Computed values

Formula; Case; Functional; Remark; Mean bond distance of the stretching bonds [Å]; Interatomic force constant along the bond axis, from the Cartesian Hessian [eV/Å²]; Contrib. of named motion to band [%]
silylated amorphous SiO2 at coverages of 2.1 nm⁻² for OSi(CH3)3 and 2.1 nm⁻² for OH; "band of the symmetric Si-O stretch of OH bonded to Si (mixed with the bend of OH bonded to Si; one mode per cell), 1.5 nm² per periodic cell"; r2SCAN+rVV10; one small patch, and a learned potential made the glass; 1.615; 28.4; 45